Computed values

gaseous Rh(CO)3(NO)⁺ (doublet, cation of: tricarbonyl(nitrosyl)rhodium) was studied in ωB97X-D3(BJ), where its highest Hirshfeld spin population on one carbonyl ligand equals 0.02 and its Hirshfeld spin population on the nitrosyl ligand equals 0.87. gaseous W(CO)3(PH3)⁺ (doublet, cation of: tricarbonyl(phosphine)tungsten) was studied in ωB97X-D3(BJ), where its highest Hirshfeld spin population on one carbonyl ligand equals 0.09 and its Hirshfeld spin population on the phosphine ligand equals 0.04. Within ωB97X-D3(BJ), gaseous W(CO)4(NH3)⁺ (doublet, cation of: amminetetracarbonyltungsten) is found to have a highest Hirshfeld spin population on one carbonyl ligand of 0.18 and a Hirshfeld spin population on the ammine ligand of 0.02. Within ωB97X-D3(BJ), gaseous Ni(CO)2(py)⁺ (doublet, cation of: dicarbonyl(pyridine)nickel) is found to have a highest Hirshfeld spin population on one carbonyl ligand of 0.03 and a Hirshfeld spin population on the pyridine ligand of 0.04. gaseous Fe(CO)3(N2)⁻ (doublet, anion of: tricarbonyl(dinitrogen)iron) was studied in ωB97X-D3(BJ), where its highest Hirshfeld spin population on one carbonyl ligand equals 0.02 and its Hirshfeld spin population on the dinitrogen ligand equals 0.04. gaseous Co(allyl)(CO)3⁺ (doublet, cation of: (allyl)tricarbonylcobalt) was studied in ωB97X-D3(BJ), where its highest Hirshfeld spin population on one carbonyl ligand equals 0.03.